Relaxed structures from a DFT study of Si3H8 adsorbed on Si-terminated PtSi(011) (axes b < a < c) precovered with 4.4 PF3 per nm²

They can include metastable forms and reference structures, such as a clean host or a free molecule. Learned potentials proposed many of the starting structures, and made any amorphous part.

A slab (F21H8P7Pt48Si51), relaxed in rev-vdW-DF2 with the first 48 atoms held:
135
Lattice="13.2958 0 0 -5.9615 11.8844 0 0 0 30" pbc="T T F"
Si 6.135 1.099 6
Si 12.101 1.52 6
Si 1.321 4.07 6
Si 7.286 4.491 6
Si -3.494 7.041 6
Si 2.472 7.462 6
Si 4.988 10.012 6
Si -2.342 10.433 6
Pt 3.877 0.831 6.859
Pt 8.06 2.352 6.859
Pt -0.938 3.802 6.859
Pt 3.245 5.323 6.859
Pt 7.544 6.773 6.859
Pt -1.569 8.294 6.859
Pt 2.729 9.744 6.859
Pt 6.912 11.265 6.859
Pt 10.164 0.376 7.21
Pt 1.167 1.826 7.21
Pt 5.35 3.347 7.21
Pt 9.648 4.797 7.21
Pt 0.535 6.318 7.21
Pt 4.834 7.768 7.21
Pt -4.279 9.289 7.21
Pt 0.019 10.739 7.21
Si 7.906 0.108 8.069
Si 10.422 2.658 8.069
Si 3.091 3.079 8.069
Si 5.607 5.629 8.069
Si -1.723 6.051 8.069
Si 0.793 8.601 8.069
Si 6.758 9.022 8.069
Si -4.021 11.572 8.069
Si 4.608 0.151 9.099
Si 7.124 2.701 9.099
Si -0.206 3.122 9.099
Si 2.31 5.672 9.099
Si 8.275 6.093 9.099
Si -2.505 8.643 9.099
Si 3.461 9.065 9.099
Si 5.977 11.615 9.099
Pt 0.567 0.984 9.958
Pt 4.866 2.433 9.958
Pt 9.049 3.955 9.958
Pt 0.051 5.405 9.958
Pt 4.234 6.926 9.958
Pt 8.533 8.376 9.958
Pt -0.58 9.897 9.958
Pt 3.719 11.347 9.958
Pt -2.677 6.434 10.24
Pt 6.961 0.497 10.345
Pt 11.134 1.958 10.29
Pt 2.151 3.455 10.302
Pt 6.338 4.934 10.261
Pt 1.55 7.89 10.274
Pt 5.8 9.407 10.253
Pt -3.269 10.861 10.279
Si -1.926 4.266 11.048
Si 6.528 7.243 11.028
Si 2.904 1.291 11.103
Si -0.683 7.571 11.088
Si 1.728 10.21 11.051
Si 7.804 10.539 11.098
Si 8.893 1.704 11.288
Si 4.095 4.635 11.258
Si 5.597 1.619 12.25
Si 4.42 10.575 12.247
Si -0.421 1.173 12.25
Si 8.079 4.119 12.295
Si 0.802 4.583 12.267
Si 3.262 7.111 12.308
Si 9.2 7.604 12.266
Si -1.595 10.113 12.278
Pt 10.056 5.396 12.876
Pt 5.224 8.383 12.932
Pt 1.636 2.417 13.011
Pt 5.722 3.894 12.996
Pt 7.287 6.307 13.047
Pt 10.514 0.971 13.085
Pt -1.136 3.327 13.086
Pt 0.936 6.844 13.064
Pt 0.421 11.356 13.088
Pt 3.653 0.385 13.218
Pt -1.771 7.812 13.194
Pt 2.458 9.31 13.155
Pt -3.892 9.82 13.168
Pt 6.731 10.791 13.212
Pt 3.135 4.952 13.63
Pt 7.93 2.077 13.774
Si 1.359 0.157 13.948
Si 0.189 9.052 13.947
Si 2.691 11.613 13.966
Si -1.124 5.584 14.138
Si 3.936 2.613 14.182
Si 7.38 8.529 14.172
Si 10.076 3.355 14.287
Si 5.242 6.296 14.284
P 2.476 5.217 15.779
P 7.22 2.465 15.874
P 0.776 0.632 16.107
P -0.488 9.388 16.104
F 4.962 10.472 16.113
P 3.476 10.936 16.054
P -2.329 4.758 16.155
P 6.281 7.586 16.21
F 6.492 3.787 16.293
F 1.14 4.549 16.273
F 2.245 6.661 16.349
F 12.594 1.046 16.38
F -2.002 9.622 16.402
F 6.212 1.43 16.501
F 2.769 9.71 16.719
F 1.533 1.778 16.846
F 9.526 5.092 16.773
F 3.426 4.674 16.912
F 7.029 6.395 16.94
F 0.13 10.588 16.901
F 8.296 2.45 17.022
F 11.474 3.563 17.089
F -1.634 5.891 17.098
F 4.916 7.65 17.073
F -0.172 8.222 17.086
F 6.945 8.741 17.148
F -5.028 11.354 17.136
F 9.429 0.041 17.267
H 3.846 0.452 17.685
Si 3.874 0.407 19.183
H -3.832 9.603 19.303
H 7.038 0.223 19.377
H 6.263 2.521 19.475
H -1.447 9.198 19.498
H 2.812 1.339 19.678
Si 5.979 1.125 19.924
Si -2.561 10.108 19.901
H 6.04 1.075 21.415
H -2.672 10.082 21.39

A slab (F21H8P7Pt48Si51), relaxed in rev-vdW-DF2 with the first 48 atoms held:
135
Lattice="13.2958 0 0 -5.9615 11.8844 0 0 0 30" pbc="T T F"
Si 6.135 1.099 6
Si 12.101 1.52 6
Si 1.321 4.07 6
Si 7.286 4.491 6
Si -3.494 7.041 6
Si 2.472 7.462 6
Si 4.988 10.012 6
Si -2.342 10.433 6
Pt 3.877 0.831 6.859
Pt 8.06 2.352 6.859
Pt -0.938 3.802 6.859
Pt 3.245 5.323 6.859
Pt 7.544 6.773 6.859
Pt -1.569 8.294 6.859
Pt 2.729 9.744 6.859
Pt 6.912 11.265 6.859
Pt 10.164 0.376 7.21
Pt 1.167 1.826 7.21
Pt 5.35 3.347 7.21
Pt 9.648 4.797 7.21
Pt 0.535 6.318 7.21
Pt 4.834 7.768 7.21
Pt -4.279 9.289 7.21
Pt 0.019 10.739 7.21
Si 7.906 0.108 8.069
Si 10.422 2.658 8.069
Si 3.091 3.079 8.069
Si 5.607 5.629 8.069
Si -1.723 6.051 8.069
Si 0.793 8.601 8.069
Si 6.758 9.022 8.069
Si -4.021 11.572 8.069
Si 4.608 0.151 9.099
Si 7.124 2.701 9.099
Si -0.206 3.122 9.099
Si 2.31 5.672 9.099
Si 8.275 6.093 9.099
Si -2.505 8.643 9.099
Si 3.461 9.065 9.099
Si 5.977 11.615 9.099
Pt 0.567 0.984 9.958
Pt 4.866 2.433 9.958
Pt 9.049 3.955 9.958
Pt 0.051 5.405 9.958
Pt 4.234 6.926 9.958
Pt 8.533 8.376 9.958
Pt -0.58 9.897 9.958
Pt 3.719 11.347 9.958
Pt -2.671 6.429 10.247
Pt 6.971 0.478 10.298
Pt 11.154 1.958 10.258
Pt 2.145 3.48 10.279
Pt 6.333 4.926 10.272
Pt 1.552 7.886 10.253
Pt 5.818 9.431 10.321
Pt -3.301 10.875 10.287
Si 2.898 1.308 11.034
Si -1.932 4.261 11.037
Si 6.511 7.245 11.041
Si -0.667 7.562 11.109
Si 1.767 10.193 11.078
Si 8.92 1.658 11.252
Si 4.098 4.624 11.265
Si 7.761 10.607 11.275
Si 9.271 7.589 12.227
Si -1.546 10.051 12.249
Si 4.498 10.523 12.245
Si -0.369 1.154 12.296
Si 5.63 1.589 12.256
Si 8.069 4.107 12.291
Si 0.779 4.595 12.256
Si 3.324 7.095 12.308
Pt 1.636 2.422 12.913
Pt 10.04 5.391 12.9
Pt 3.694 0.315 13.041
Pt 10.565 0.919 12.997
Pt 5.724 3.859 13.034
Pt 0.979 6.842 13.037
Pt 0.515 11.302 12.997
Pt -1.152 3.329 13.058
Pt 7.284 6.293 13.071
Pt 5.294 8.373 13.088
Pt -3.901 9.858 13.088
Pt -1.729 7.797 13.247
Pt 2.554 9.273 13.162
Pt 7.957 1.96 13.615
Pt 3.122 4.928 13.592
Pt 6.81 10.96 13.728
Si 7.542 8.596 13.931
Si 0.261 9.038 13.926
Si 2.811 11.492 14.13
Si 3.762 2.535 14.157
Si 10.059 3.292 14.235
Si -1.144 5.552 14.189
Si 1.614 0.343 14.267
Si 5.234 6.176 14.332
P 2.531 5.485 15.723
P 7.291 2.052 15.776
P 6.125 11.331 15.841
P 7.94 7.964 16.146
F 6.084 1.136 16.201
P 2.635 1.48 16.196
P 10.979 4.573 16.184
F 2.535 7.002 16.153
P -0.028 9.38 16.166
F 11.666 0.875 16.325
F 1.137 5.082 16.327
F 6.824 3.4 16.423
F 8.331 6.488 16.431
F 4.927 10.501 16.429
F -1.331 10.105 16.608
F 1.353 2.191 16.823
F -4.177 8.716 16.832
F 8.314 1.594 16.877
F -1.246 3.659 16.908
F 3.435 4.938 16.888
F -2.108 5.934 17.042
F -0.106 8.092 17.038
F 1.044 10.2 16.952
F 7.179 11.02 16.977
F 2.72 0.135 17.074
F 9.724 4.166 17.13
F 3.669 2.217 17.217
F 6.804 8.166 17.197
H 6 5.353 18.136
H 6.076 1.79 18.975
H 4.616 6.954 19.308
H 2.844 3.835 19.505
Si 5.421 5.703 19.468
Si 5.296 1.919 20.241
Si 4.108 3.942 20.294
H 4.381 0.744 20.357
H 6.551 5.988 20.403
H 6.263 1.884 21.38
H 3.738 4.248 21.712

A slab (F21H8P7Pt48Si51), relaxed in rev-vdW-DF2 with the first 48 atoms held:
135
Lattice="13.2958 0 0 -5.9615 11.8844 0 0 0 30" pbc="T T F"
Si 6.135 1.099 6
Si 12.101 1.52 6
Si 1.321 4.07 6
Si 7.286 4.491 6
Si -3.494 7.041 6
Si 2.472 7.462 6
Si 4.988 10.012 6
Si -2.342 10.433 6
Pt 3.877 0.831 6.859
Pt 8.06 2.352 6.859
Pt -0.938 3.802 6.859
Pt 3.245 5.323 6.859
Pt 7.544 6.773 6.859
Pt -1.569 8.294 6.859
Pt 2.729 9.744 6.859
Pt 6.912 11.265 6.859
Pt 10.164 0.376 7.21
Pt 1.167 1.826 7.21
Pt 5.35 3.347 7.21
Pt 9.648 4.797 7.21
Pt 0.535 6.318 7.21
Pt 4.834 7.768 7.21
Pt -4.279 9.289 7.21
Pt 0.019 10.739 7.21
Si 7.906 0.108 8.069
Si 10.422 2.658 8.069
Si 3.091 3.079 8.069
Si 5.607 5.629 8.069
Si -1.723 6.051 8.069
Si 0.793 8.601 8.069
Si 6.758 9.022 8.069
Si -4.021 11.572 8.069
Si 4.608 0.151 9.099
Si 7.124 2.701 9.099
Si -0.206 3.122 9.099
Si 2.31 5.672 9.099
Si 8.275 6.093 9.099
Si -2.505 8.643 9.099
Si 3.461 9.065 9.099
Si 5.977 11.615 9.099
Pt 0.567 0.984 9.958
Pt 4.866 2.433 9.958
Pt 9.049 3.955 9.958
Pt 0.051 5.405 9.958
Pt 4.234 6.926 9.958
Pt 8.533 8.376 9.958
Pt -0.58 9.897 9.958
Pt 3.719 11.347 9.958
Pt -2.697 6.428 10.248
Pt 5.797 9.405 10.249
Pt 6.949 0.487 10.329
Pt 11.132 1.963 10.298
Pt 2.145 3.436 10.257
Pt 6.354 4.925 10.256
Pt 1.557 7.9 10.299
Pt -3.27 10.855 10.282
Si -1.931 4.275 11.043
Si 6.52 7.246 11.022
Si -0.695 7.58 11.042
Si 2.884 1.288 11.089
Si 4.113 4.614 11.123
Si 1.72 10.207 11.081
Si 7.801 10.532 11.109
Si 8.873 1.698 11.273
Si -0.465 1.178 12.241
Si 4.394 10.547 12.245
Si 5.575 1.599 12.267
Si 8.03 4.101 12.31
Si 3.131 7.144 12.257
Si 9.18 7.584 12.292
Si -1.607 10.07 12.288
Si 0.675 4.736 12.396
Pt 10.002 5.377 12.888
Pt 5.174 8.356 12.929
Pt 1.532 2.455 12.978
Pt 5.681 3.9 13.011
Pt 7.218 6.302 13.036
Pt 10.474 0.939 13.068
Pt -1.234 3.326 13.096
Pt -3.905 9.805 13.146
Pt 0.396 11.309 13.065
Pt 3.617 0.391 13.198
Pt 2.995 4.943 13.22
Pt -1.698 7.737 13.172
Pt 2.418 9.255 13.187
Pt 6.702 10.779 13.213
Pt 7.855 1.99 13.749
Si 1.329 0.158 13.913
Si 3.754 2.703 14.032
Si 0.176 8.961 13.98
Si 2.681 11.551 14.001
Si 5.05 6.198 14.154
Pt 0.838 6.6 14.182
Si 7.33 8.524 14.197
Si 9.96 3.29 14.268
Si -1.302 5.475 14.335
P 7.012 2.249 15.822
P -0.655 9.71 16.003
P 0.984 0.689 16.099
F 4.959 10.336 16.069
F -1.921 10.618 16.139
P 3.771 11.345 16.087
F 5.661 1.516 16.174
P 10.706 4.575 16.181
P 1.587 6.369 16.263
P 6.269 7.206 16.258
F 6.689 3.655 16.423
F -0.234 1.591 16.456
F 7.566 6.354 16.606
F 2.398 5.083 16.678
F 10.421 0.692 16.764
F -2.818 6.041 16.812
F 2.123 1.428 16.869
F 2.562 7.466 16.854
F 0.352 10.533 16.874
F 7.85 1.664 17.029
F -1.037 8.584 17.017
F -1.416 3.997 17.095
F -5.244 11.364 17.051
F 9.543 3.972 17.153
F 5.3 6.415 17.282
F 6.461 8.423 17.293
F 2.982 10.771 17.311
F 0.546 6.336 17.447
H -3.867 8.813 17.619
Si -3.873 8.872 19.116
H 3.195 0.004 19.178
H -1.015 10.26 19.495
H 9.158 5.715 19.625
H -1.826 6.49 19.612
H 8.038 9.22 19.562
Si -2.436 10.584 19.832
Si -3.22 6.817 20.035
H -2.533 10.761 21.311
H -3.242 6.938 21.525

A slab (F21H8P7Pt48Si51), relaxed in rev-vdW-DF2 with the first 48 atoms held:
135
Lattice="13.2958 0 0 -5.9615 11.8844 0 0 0 30" pbc="T T F"
Si 6.135 1.099 6
Si 12.101 1.52 6
Si 1.321 4.07 6
Si 7.286 4.491 6
Si -3.494 7.041 6
Si 2.472 7.462 6
Si 4.988 10.012 6
Si -2.342 10.433 6
Pt 3.877 0.831 6.859
Pt 8.06 2.352 6.859
Pt -0.938 3.802 6.859
Pt 3.245 5.323 6.859
Pt 7.544 6.773 6.859
Pt -1.569 8.294 6.859
Pt 2.729 9.744 6.859
Pt 6.912 11.265 6.859
Pt 10.164 0.376 7.21
Pt 1.167 1.826 7.21
Pt 5.35 3.347 7.21
Pt 9.648 4.797 7.21
Pt 0.535 6.318 7.21
Pt 4.834 7.768 7.21
Pt -4.279 9.289 7.21
Pt 0.019 10.739 7.21
Si 7.906 0.108 8.069
Si 10.422 2.658 8.069
Si 3.091 3.079 8.069
Si 5.607 5.629 8.069
Si -1.723 6.051 8.069
Si 0.793 8.601 8.069
Si 6.758 9.022 8.069
Si -4.021 11.572 8.069
Si 4.608 0.151 9.099
Si 7.124 2.701 9.099
Si -0.206 3.122 9.099
Si 2.31 5.672 9.099
Si 8.275 6.093 9.099
Si -2.505 8.643 9.099
Si 3.461 9.065 9.099
Si 5.977 11.615 9.099
Pt 0.567 0.984 9.958
Pt 4.866 2.433 9.958
Pt 9.049 3.955 9.958
Pt 0.051 5.405 9.958
Pt 4.234 6.926 9.958
Pt 8.533 8.376 9.958
Pt -0.58 9.897 9.958
Pt 3.719 11.347 9.958
Pt -2.671 6.428 10.247
Pt 6.972 0.479 10.301
Pt 11.153 1.958 10.259
Pt 2.144 3.478 10.275
Pt 6.334 4.925 10.272
Pt 1.552 7.887 10.254
Pt 5.817 9.43 10.319
Pt -3.301 10.874 10.287
Si 2.899 1.306 11.034
Si -1.932 4.26 11.038
Si 6.511 7.246 11.039
Si -0.667 7.562 11.107
Si 1.766 10.194 11.081
Si 8.918 1.659 11.257
Si 4.1 4.622 11.258
Si 7.76 10.606 11.273
Si 9.271 7.588 12.226
Si -1.547 10.052 12.25
Si 4.493 10.525 12.246
Si -0.371 1.155 12.294
Si 5.629 1.591 12.257
Si 8.069 4.105 12.292
Si 0.779 4.594 12.255
Si 3.324 7.098 12.306
Pt 1.638 2.42 12.912
Pt 10.041 5.39 12.901
Pt 3.693 0.315 13.042
Pt 10.561 0.921 12.999
Pt 5.726 3.858 13.035
Pt 0.978 6.842 13.036
Pt 0.512 11.306 13.002
Pt -1.151 3.329 13.061
Pt 7.283 6.292 13.066
Pt 5.293 8.377 13.083
Pt -3.901 9.855 13.091
Pt -1.729 7.797 13.243
Pt 2.552 9.274 13.167
Pt 7.955 1.966 13.63
Pt 3.125 4.925 13.575
Pt 6.811 10.961 13.717
Si 7.539 8.593 13.931
Si 0.26 9.038 13.929
Si 2.802 11.498 14.129
Si 3.763 2.532 14.163
Si 10.062 3.297 14.241
Si -1.139 5.554 14.186
Si 1.613 0.34 14.264
Si 5.233 6.182 14.331
P 2.535 5.457 15.706
P 7.291 2.088 15.792
P 6.128 11.345 15.829
P 7.886 7.942 16.15
F 6.069 1.203 16.236
P 2.614 1.473 16.214
P 10.979 4.592 16.183
F 2.512 6.969 16.151
P -0.057 9.37 16.166
F 11.701 0.897 16.315
F 1.148 5.02 16.303
F 6.855 3.452 16.429
F 8.262 6.462 16.441
F 4.906 10.543 16.405
F -1.415 9.999 16.592
F 1.306 2.14 16.836
F 8.311 1.619 16.892
F -1.243 3.695 16.924
F 3.451 4.914 16.865
F -4.234 8.681 16.855
F 0.944 10.276 16.948
F -2.127 5.968 17.022
F 7.166 11.003 16.971
F 2.726 0.113 17.064
F 9.727 4.184 17.133
F -0.046 8.088 17.052
F 3.612 2.224 17.25
F 6.737 8.15 17.187
H 3.232 8.869 18.118
H 5.314 5.985 18.681
H 1.513 5.682 19.074
Si 3.945 8.75 19.427
H 5.152 9.629 19.385
Si 4.496 6.505 19.822
H 2.767 3.791 19.946
Si 2.525 5.257 20.089
H 3.033 9.248 20.501
H 5.327 6.407 21.062
H 1.962 5.533 21.445

A slab (F21H8P7Pt48Si51), relaxed in rev-vdW-DF2 with the first 48 atoms held:
135
Lattice="13.2958 0 0 -5.9615 11.8844 0 0 0 30" pbc="T T F"
Si 6.135 1.099 6
Si 12.101 1.52 6
Si 1.321 4.07 6
Si 7.286 4.491 6
Si -3.494 7.041 6
Si 2.472 7.462 6
Si 4.988 10.012 6
Si -2.342 10.433 6
Pt 3.877 0.831 6.859
Pt 8.06 2.352 6.859
Pt -0.938 3.802 6.859
Pt 3.245 5.323 6.859
Pt 7.544 6.773 6.859
Pt -1.569 8.294 6.859
Pt 2.729 9.744 6.859
Pt 6.912 11.265 6.859
Pt 10.164 0.376 7.21
Pt 1.167 1.826 7.21
Pt 5.35 3.347 7.21
Pt 9.648 4.797 7.21
Pt 0.535 6.318 7.21
Pt 4.834 7.768 7.21
Pt -4.279 9.289 7.21
Pt 0.019 10.739 7.21
Si 7.906 0.108 8.069
Si 10.422 2.658 8.069
Si 3.091 3.079 8.069
Si 5.607 5.629 8.069
Si -1.723 6.051 8.069
Si 0.793 8.601 8.069
Si 6.758 9.022 8.069
Si -4.021 11.572 8.069
Si 4.608 0.151 9.099
Si 7.124 2.701 9.099
Si -0.206 3.122 9.099
Si 2.31 5.672 9.099
Si 8.275 6.093 9.099
Si -2.505 8.643 9.099
Si 3.461 9.065 9.099
Si 5.977 11.615 9.099
Pt 0.567 0.984 9.958
Pt 4.866 2.433 9.958
Pt 9.049 3.955 9.958
Pt 0.051 5.405 9.958
Pt 4.234 6.926 9.958
Pt 8.533 8.376 9.958
Pt -0.58 9.897 9.958
Pt 3.719 11.347 9.958
Pt -2.675 6.433 10.242
Pt 6.965 0.494 10.346
Pt 11.138 1.96 10.284
Pt 2.15 3.458 10.303
Pt 6.334 4.932 10.265
Pt 1.554 7.89 10.268
Pt 5.8 9.408 10.257
Pt -3.274 10.862 10.279
Si 6.528 7.243 11.024
Si 2.901 1.293 11.098
Si -1.922 4.265 11.052
Si -0.678 7.57 11.084
Si 1.731 10.204 11.061
Si 7.8 10.541 11.114
Si 8.896 1.703 11.279
Si 4.095 4.637 11.259
Si 5.597 1.613 12.245
Si 4.43 10.565 12.246
Si -0.413 1.185 12.254
Si 8.074 4.104 12.297
Si 0.787 4.599 12.277
Si 3.264 7.122 12.306
Si 9.201 7.603 12.262
Si -1.595 10.107 12.273
Pt 10.044 5.387 12.872
Pt 5.237 8.378 12.939
Pt 1.63 2.439 13.009
Pt 5.728 3.889 13.011
Pt 7.293 6.301 13.037
Pt 10.523 0.966 13.055
Pt -1.147 3.342 13.103
Pt 0.944 6.857 13.063
Pt 0.418 11.342 13.07
Pt 3.647 0.381 13.21
Pt -1.772 7.798 13.181
Pt 2.467 9.315 13.179
Pt -3.894 9.823 13.156
Pt 6.73 10.806 13.243
Pt 3.143 4.969 13.625
Pt 7.923 2.036 13.771
Si 0.187 9.049 13.943
Si 1.365 0.161 13.962
Si 2.713 11.596 13.968
Si 3.913 2.621 14.134
Si -1.144 5.59 14.183
Si 7.394 8.539 14.167
Si 10.05 3.341 14.275
Si 5.262 6.294 14.287
P 2.534 5.253 15.786
P 7.138 2.281 15.864
P 0.882 0.855 16.074
P -0.561 9.221 16.087
F 4.697 10.028 16.146
P 3.684 11.208 16.063
P 10.783 4.808 16.159
P 6.417 7.5 16.227
F 5.928 1.373 16.305
F -0.451 1.632 16.275
F 1.181 4.642 16.303
F 6.637 3.65 16.433
F 2.376 6.706 16.364
F -2.078 9.451 16.37
F -2.617 6.309 16.744
F 7.391 6.362 16.742
F 10.452 0.435 16.809
F 1.879 1.818 16.791
F 3.48 4.663 16.898
F 8.11 1.882 17.043
F 9.5 4.362 17.049
F -0.286 7.958 16.958
F 0.049 10.332 17.004
F -1.445 4.18 17.158
F 7.013 8.685 17.164
F 2.702 10.781 17.206
F -5.246 11.632 17.166
F 5.194 7.276 17.26
H 3.761 0.121 17.724
Si 3.76 0.063 19.22
H -3.913 9.249 19.254
H 6.071 2.248 19.498
H -1.525 8.855 19.459
H 0.964 11.861 19.479
H 2.664 0.965 19.7
Si -2.652 9.742 19.882
Si 5.829 0.856 19.985
H -2.774 9.668 21.367
H 5.866 0.853 21.477

A slab (F21H8P7Pt48Si51), relaxed in rev-vdW-DF2 with the first 48 atoms held:
135
Lattice="13.2958 0 0 -5.9615 11.8844 0 0 0 30" pbc="T T F"
Si 6.135 1.098 6
Si 12.1 1.52 6
Si 1.321 4.07 6
Si 7.286 4.491 6
Si -3.494 7.041 6
Si 2.472 7.462 6
Si 4.988 10.012 6
Si -2.342 10.433 6
Pt 3.877 0.831 6.859
Pt 8.06 2.352 6.859
Pt -0.938 3.802 6.859
Pt 3.245 5.323 6.859
Pt 7.544 6.773 6.859
Pt -1.569 8.294 6.859
Pt 2.729 9.744 6.859
Pt 6.912 11.265 6.859
Pt 10.164 0.376 7.21
Pt 1.167 1.826 7.21
Pt 5.35 3.347 7.21
Pt 9.648 4.797 7.21
Pt 0.535 6.318 7.21
Pt 4.834 7.768 7.21
Pt -4.279 9.289 7.21
Pt 0.02 10.739 7.21
Si 7.906 0.108 8.069
Si 10.422 2.658 8.069
Si 3.091 3.08 8.069
Si 5.607 5.629 8.069
Si -1.723 6.051 8.069
Si 0.793 8.6 8.069
Si 6.758 9.022 8.069
Si -4.021 11.572 8.069
Si 4.608 0.151 9.099
Si 7.124 2.701 9.099
Si -0.206 3.122 9.099
Si 2.31 5.672 9.099
Si 8.275 6.093 9.099
Si -2.505 8.643 9.099
Si 3.461 9.064 9.099
Si 5.977 11.614 9.099
Pt 0.567 0.984 9.958
Pt 4.866 2.434 9.958
Pt 9.049 3.955 9.958
Pt 0.051 5.405 9.958
Pt 4.234 6.926 9.958
Pt 8.533 8.376 9.958
Pt -0.58 9.897 9.958
Pt 3.718 11.347 9.958
Pt -2.67 6.428 10.249
Pt 6.971 0.478 10.301
Pt 11.153 1.957 10.258
Pt 2.146 3.484 10.275
Pt 6.332 4.925 10.27
Pt 1.553 7.886 10.253
Pt 5.816 9.432 10.32
Pt -3.301 10.875 10.287
Si 2.9 1.308 11.033
Si -1.931 4.26 11.036
Si 6.512 7.246 11.034
Si -0.666 7.561 11.106
Si 1.766 10.193 11.08
Si 8.92 1.656 11.258
Si 4.099 4.623 11.27
Si 7.759 10.607 11.274
Si 9.275 7.583 12.225
Si 4.49 10.526 12.246
Si -0.374 1.152 12.297
Si 5.631 1.587 12.257
Si 8.075 4.1 12.291
Si 0.78 4.595 12.257
Si 3.324 7.091 12.311
Si -1.547 10.051 12.25
Pt 1.632 2.423 12.899
Pt 10.046 5.386 12.906
Pt 3.691 0.315 13.044
Pt 10.56 0.92 13.002
Pt 5.732 3.855 13.028
Pt 0.982 6.837 13.038
Pt 0.513 11.302 13.003
Pt -1.153 3.329 13.058
Pt 7.291 6.289 13.057
Pt 5.296 8.377 13.078
Pt -3.902 9.853 13.083
Pt -1.726 7.792 13.242
Pt 2.553 9.272 13.163
Pt 7.955 1.961 13.631
Pt 3.138 4.922 13.61
Pt 6.809 10.959 13.727
Si 7.54 8.591 13.927
Si 0.259 9.038 13.924
Si 2.806 11.492 14.143
Si 3.749 2.526 14.165
Si 10.061 3.289 14.239
Si -1.129 5.552 14.192
Si 1.604 0.339 14.251
Si 5.242 6.184 14.313
P 7.27 2.085 15.784
P 2.597 5.478 15.753
P 6.129 11.31 15.847
F 2.496 7.004 16.136
P 7.904 7.916 16.139
F 6.02 1.226 16.208
P 2.576 1.5 16.175
P 10.989 4.568 16.187
P -0.054 9.298 16.17
F 11.652 0.843 16.345
F 6.855 3.456 16.42
F 1.252 4.983 16.4
F 8.289 6.434 16.409
F 4.945 10.459 16.432
F -1.401 9.918 16.64
F -4.203 8.65 16.828
F 8.262 1.591 16.898
F 1.202 1.949 16.863
F -1.218 3.675 16.91
F 3.574 5.048 16.905
F 2.929 0.142 16.955
F -2.132 5.939 17.036
F -0.047 7.978 16.994
F 0.965 10.162 16.979
F 7.193 10.998 16.974
F 9.749 4.133 17.142
F 3.452 2.373 17.231
F 6.776 8.112 17.2
H 5.296 0.435 18.721
H -3.601 10.138 19.229
H 1.751 0.549 19.75
H -0.101 8.842 19.723
Si -3.337 11.29 20.145
Si -1.06 11.849 20.084
H 1.696 10.256 20.515
Si 0.234 9.974 20.641
H 5.184 1.067 21.055
H -3.695 10.869 21.533
H -0.053 9.534 22.038

A slab (F21H8P7Pt48Si51), relaxed in rev-vdW-DF2 with the first 48 atoms held:
135
Lattice="13.2958 0 0 -5.9615 11.8844 0 0 0 30" pbc="T T F"
Si 6.135 1.099 6
Si 12.101 1.52 6
Si 1.321 4.07 6
Si 7.286 4.491 6
Si -3.494 7.041 6
Si 2.472 7.462 6
Si 4.988 10.012 6
Si -2.342 10.433 6
Pt 3.877 0.831 6.859
Pt 8.06 2.352 6.859
Pt -0.938 3.802 6.859
Pt 3.245 5.323 6.859
Pt 7.544 6.773 6.859
Pt -1.569 8.294 6.859
Pt 2.729 9.744 6.859
Pt 6.912 11.265 6.859
Pt 10.164 0.376 7.21
Pt 1.167 1.826 7.21
Pt 5.35 3.347 7.21
Pt 9.648 4.797 7.21
Pt 0.535 6.318 7.21
Pt 4.834 7.768 7.21
Pt -4.279 9.289 7.21
Pt 0.019 10.739 7.21
Si 7.906 0.108 8.069
Si 10.422 2.658 8.069
Si 3.091 3.079 8.069
Si 5.607 5.629 8.069
Si -1.723 6.051 8.069
Si 0.793 8.601 8.069
Si 6.758 9.022 8.069
Si -4.021 11.572 8.069
Si 4.608 0.151 9.099
Si 7.124 2.701 9.099
Si -0.206 3.122 9.099
Si 2.31 5.672 9.099
Si 8.275 6.093 9.099
Si -2.505 8.643 9.099
Si 3.461 9.065 9.099
Si 5.977 11.615 9.099
Pt 0.567 0.984 9.958
Pt 4.866 2.433 9.958
Pt 9.049 3.955 9.958
Pt 0.051 5.405 9.958
Pt 4.234 6.926 9.958
Pt 8.533 8.376 9.958
Pt -0.58 9.897 9.958
Pt 3.719 11.347 9.958
Pt 11.161 1.966 10.246
Pt 6.974 0.495 10.295
Pt 2.158 3.45 10.305
Pt 6.341 4.933 10.25
Pt -2.664 6.45 10.266
Pt 1.522 7.898 10.259
Pt 5.822 9.431 10.289
Pt -3.294 10.867 10.273
Si -1.908 4.27 11.023
Si 6.558 7.246 11.013
Si 2.916 1.279 11.082
Si 1.725 10.202 11.069
Si 8.924 1.658 11.248
Si 4.107 4.63 11.249
Si -0.695 7.579 11.262
Si 7.782 10.558 11.289
Si 5.664 1.589 12.241
Si 9.283 7.561 12.237
Si 4.48 10.515 12.215
Si -0.375 1.133 12.266
Si 8.12 4.08 12.296
Si 0.822 4.565 12.259
Si 3.279 7.085 12.305
Si -1.511 10.048 12.301
Pt 10.112 5.366 12.882
Pt 5.296 8.346 12.913
Pt 10.565 0.906 12.96
Pt 1.668 2.397 13.001
Pt -1.124 3.29 13.036
Pt 5.758 3.887 12.983
Pt 7.349 6.262 13.005
Pt 0.94 6.829 13.041
Pt 0.523 11.31 12.998
Pt 3.718 0.326 13.147
Pt 2.522 9.246 13.095
Pt -3.892 9.81 13.058
Pt 7.971 1.949 13.626
Pt 3.167 4.942 13.622
Pt -1.687 7.848 13.565
Pt 6.772 10.863 13.707
Si 1.529 0.22 14.132
Si 3.967 2.582 14.073
Si 2.811 11.467 14.13
Si 10.07 3.257 14.216
Si -1.061 5.464 14.188
Si 5.286 6.24 14.232
Si 7.448 8.437 14.172
Si 0.408 9.151 14.256
P -2.242 8.294 15.729
P 7.28 2.033 15.784
P 2.529 5.181 15.783
P 5.866 11.062 15.766
F -2.568 9.778 16.136
F 6.129 1.06 16.233
P 11.022 4.405 16.195
P 6.396 7.281 16.204
F 4.815 9.993 16.241
F 11.105 0.479 16.26
F 1.25 4.42 16.294
P 1.866 0.845 16.428
F 6.725 3.358 16.403
F 2.216 6.605 16.356
F -3.474 7.584 16.398
F 7.258 6.03 16.655
H 1.971 10.549 16.707
F -1.539 3.136 16.809
F -1.17 8.02 16.843
F 8.334 1.673 16.894
F 3.02 1.805 16.881
F 3.532 4.691 16.89
F 0.648 1.618 17.026
F 9.648 4.395 17.029
F 6.864 10.939 16.978
F 5.119 7.137 17.179
F 7.099 8.305 17.245
F -1.604 5.434 17.254
F -3.918 11.612 17.504
H 1.503 8.603 18.081
Si 1.751 10.078 18.121
H -1.307 11.06 18.175
H 4.788 9.654 19.12
Si -0.107 11.16 19.055
H 10.025 0.088 19.171
H 6.156 0.723 19.275
Si 3.643 10.561 19.425
H -0.428 10.541 20.375
H 3.291 10.423 20.87
